Calculated properties

CuNi5S8 (space group No. 216) / r2SCAN / free-carrier plasma frequency: 2.31 eV / root-mean-square Fermi velocity: 2.57 ×10⁵ m/s / ρ·λ: 27.1 ×10⁻¹⁶ Ω m² / transport spin polarization: 87 %
Ag6ZnAl5 (space group C2/m) / r2SCAN / free-carrier plasma frequency: 6.43 eV / root-mean-square Fermi velocity: 10.9 ×10⁵ m/s / ρ·λ: 13.8 ×10⁻¹⁶ Ω m² / lowest Drude plasma frequency: 6.12 eV / maximum plasma energy ħω_p: 7.00 eV / resistivity–mean free path product along the best axis: 12.0 ×10⁻¹⁶ Ω m²
Sr3Cu2Al9 (space group No. 71) / r2SCAN / free-carrier plasma frequency: 3.96 eV / root-mean-square Fermi velocity: 5.93 ×10⁵ m/s / ρ·λ: 19.3 ×10⁻¹⁶ Ω m² / lowest Drude plasma frequency: 3.47 eV / maximum plasma energy ħω_p: 4.29 eV / resistivity–mean free path product along the best axis: 16.5 ×10⁻¹⁶ Ω m²
EuCo2P2 (space group I4/mmm) / r2SCAN / free-carrier plasma frequency: 3.93 eV / root-mean-square Fermi velocity: 3.83 ×10⁵ m/s / ρ·λ: 13.2 ×10⁻¹⁶ Ω m² / lowest Drude plasma frequency: 3.54 eV / maximum plasma energy ħω_p: 4.10 eV / resistivity–mean free path product along the best axis: 11.8 ×10⁻¹⁶ Ω m²
PdAu2Bi6 (space group No. 14) / r²SCAN+rVV10 / free-carrier plasma frequency: 3.81 eV / root-mean-square Fermi velocity: 5.60 ×10⁵ m/s / ρ·λ: 20.3 ×10⁻¹⁶ Ω m² / lowest Drude plasma frequency: 3.55 eV / maximum plasma energy ħω_p: 4.15 eV / resistivity–mean free path product along the best axis: 17.3 ×10⁻¹⁶ Ω m²
Zr2Mn5B4 (space group No. 69) / r2SCAN / free-carrier plasma frequency: 2.39 eV / root-mean-square Fermi velocity: 2.32 ×10⁵ m/s / ρ·λ: 22.7 ×10⁻¹⁶ Ω m² / lowest Drude plasma frequency: 1.72 eV / maximum plasma energy ħω_p: 3.15 eV / resistivity–mean free path product along the best axis: 14.9 ×10⁻¹⁶ Ω m²
TiTa3Co2 (space group Fmm2) / r2SCAN / free-carrier plasma frequency: 2.71 eV / root-mean-square Fermi velocity: 2.31 ×10⁵ m/s / ρ·λ: 16.9 ×10⁻¹⁶ Ω m² / lowest Drude plasma frequency: 2.62 eV / maximum plasma energy ħω_p: 2.78 eV / resistivity–mean free path product along the best axis: 16.0 ×10⁻¹⁶ Ω m²
Ta4Ni4Ir5 (space group I4/m) / r2SCAN / free-carrier plasma frequency: 2.52 eV / root-mean-square Fermi velocity: 2.71 ×10⁵ m/s / ρ·λ: 23.1 ×10⁻¹⁶ Ω m² / lowest Drude plasma frequency: 2.08 eV / maximum plasma energy ħω_p: 3.24 eV / resistivity–mean free path product along the best axis: 14.5 ×10⁻¹⁶ Ω m²
Ba3Sr3Ag4 (space group No. 38) / r2SCAN / free-carrier plasma frequency: 2.03 eV / root-mean-square Fermi velocity: 2.88 ×10⁵ m/s / ρ·λ: 36.6 ×10⁻¹⁶ Ω m² / lowest Drude plasma frequency: 1.85 eV / maximum plasma energy ħω_p: 2.12 eV / resistivity–mean free path product along the best axis: 32.9 ×10⁻¹⁶ Ω m²
ZrAuIn2 (space group No. 123) / r2SCAN / free-carrier plasma frequency: 4.65 eV / root-mean-square Fermi velocity: 6.51 ×10⁵ m/s / ρ·λ: 16.3 ×10⁻¹⁶ Ω m² / lowest Drude plasma frequency: 4.49 eV / maximum plasma energy ħω_p: 4.95 eV / resistivity–mean free path product along the best axis: 13.4 ×10⁻¹⁶ Ω m²
SrPt4Bi (space group No. 216) / r2SCAN / free-carrier plasma frequency: 3.07 eV / root-mean-square Fermi velocity: 2.81 ×10⁵ m/s / ρ·λ: 17.0 ×10⁻¹⁶ Ω m²
NbNiRuZn (space group No. 216) / r2SCAN / free-carrier plasma frequency: 3.74 eV / root-mean-square Fermi velocity: 3.41 ×10⁵ m/s / ρ·λ: 12.8 ×10⁻¹⁶ Ω m² / transport spin polarization: 41 %
SrPdAgGa2 (space group P4/nmm) / r2SCAN / free-carrier plasma frequency: 5.37 eV / root-mean-square Fermi velocity: 6.94 ×10⁵ m/s / ρ·λ: 12.9 ×10⁻¹⁶ Ω m² / lowest Drude plasma frequency: 3.88 eV / maximum plasma energy ħω_p: 5.98 eV / resistivity–mean free path product along the best axis: 10.3 ×10⁻¹⁶ Ω m²
HfZr2C2 (space group No. 71) / r2SCAN / free-carrier plasma frequency: 4.06 eV / root-mean-square Fermi velocity: 4.70 ×10⁵ m/s / ρ·λ: 15.4 ×10⁻¹⁶ Ω m² / lowest Drude plasma frequency: 3.07 eV / maximum plasma energy ħω_p: 4.68 eV / resistivity–mean free path product along the best axis: 12.7 ×10⁻¹⁶ Ω m²
NbMoPt14 (space group No. 123) / r2SCAN / free-carrier plasma frequency: 4.44 eV / root-mean-square Fermi velocity: 3.79 ×10⁵ m/s / ρ·λ: 10.9 ×10⁻¹⁶ Ω m² / lowest Drude plasma frequency: 2.89 eV / maximum plasma energy ħω_p: 5.04 eV / resistivity–mean free path product along the best axis: 8.95 ×10⁻¹⁶ Ω m²
Sc3Ag4Si4 (space group No. 71) / r2SCAN / free-carrier plasma frequency: 3.54 eV / root-mean-square Fermi velocity: 4.67 ×10⁵ m/s / ρ·λ: 20.1 ×10⁻¹⁶ Ω m² / lowest Drude plasma frequency: 2.85 eV / maximum plasma energy ħω_p: 4.39 eV / resistivity–mean free path product along the best axis: 12.0 ×10⁻¹⁶ Ω m²
TiIr2Pt (space group P4/mmm) / r2SCAN / free-carrier plasma frequency: 5.41 eV / root-mean-square Fermi velocity: 6.80 ×10⁵ m/s / ρ·λ: 11.9 ×10⁻¹⁶ Ω m² / lowest Drude plasma frequency: 4.97 eV / maximum plasma energy ħω_p: 5.62 eV / resistivity–mean free path product along the best axis: 11.0 ×10⁻¹⁶ Ω m²
Ba2Ni5Ge4 (space group No. 12) / r2SCAN / free-carrier plasma frequency: 2.95 eV / root-mean-square Fermi velocity: 3.28 ×10⁵ m/s / ρ·λ: 20.2 ×10⁻¹⁶ Ω m² / lowest Drude plasma frequency: 1.88 eV / maximum plasma energy ħω_p: 3.84 eV / resistivity–mean free path product along the best axis: 12.8 ×10⁻¹⁶ Ω m²
BiSn4Te2Se (space group No. 10) / r²SCAN+rVV10 / free-carrier plasma frequency: 4.40 eV / root-mean-square Fermi velocity: 7.30 ×10⁵ m/s / ρ·λ: 20.4 ×10⁻¹⁶ Ω m² / lowest Drude plasma frequency: 4.37 eV / maximum plasma energy ħω_p: 4.44 eV / resistivity–mean free path product along the best axis: 19.4 ×10⁻¹⁶ Ω m²
BaCu4As2 (space group No. 166) / r2SCAN / free-carrier plasma frequency: 2.88 eV / root-mean-square Fermi velocity: 5.27 ×10⁵ m/s / ρ·λ: 33.4 ×10⁻¹⁶ Ω m² / lowest Drude plasma frequency: 2.63 eV / maximum plasma energy ħω_p: 2.99 eV / resistivity–mean free path product along the best axis: 30.0 ×10⁻¹⁶ Ω m²
W2Mo6Cr (space group No. 164) / r2SCAN / free-carrier plasma frequency: 4.60 eV / root-mean-square Fermi velocity: 4.83 ×10⁵ m/s / ρ·λ: 12.4 ×10⁻¹⁶ Ω m² / lowest Drude plasma frequency: 4.38 eV / maximum plasma energy ħω_p: 5.00 eV / resistivity–mean free path product along the best axis: 10.7 ×10⁻¹⁶ Ω m²
Fe3Se4 (space group P-1) / r2SCAN / free-carrier plasma frequency: 1.36 eV / root-mean-square Fermi velocity: 2.26 ×10⁵ m/s / ρ·λ: 68.1 ×10⁻¹⁶ Ω m² / lowest Drude plasma frequency: 0.86 eV / maximum plasma energy ħω_p: 1.87 eV / resistivity–mean free path product along the best axis: 45.1 ×10⁻¹⁶ Ω m²
FeNiCu2 (space group No. 160) / r2SCAN / free-carrier plasma frequency: 5.53 eV / root-mean-square Fermi velocity: 4.77 ×10⁵ m/s / ρ·λ: 8.60 ×10⁻¹⁶ Ω m² / lowest Drude plasma frequency: 3.42 eV / maximum plasma energy ħω_p: 6.32 eV / resistivity–mean free path product along the best axis: 6.86 ×10⁻¹⁶ Ω m²
Sr2Pd5Ga3 (space group No. 72) / r2SCAN / free-carrier plasma frequency: 3.25 eV / root-mean-square Fermi velocity: 4.37 ×10⁵ m/s / ρ·λ: 22.2 ×10⁻¹⁶ Ω m² / lowest Drude plasma frequency: 2.54 eV / maximum plasma energy ħω_p: 3.77 eV / resistivity–mean free path product along the best axis: 17.6 ×10⁻¹⁶ Ω m²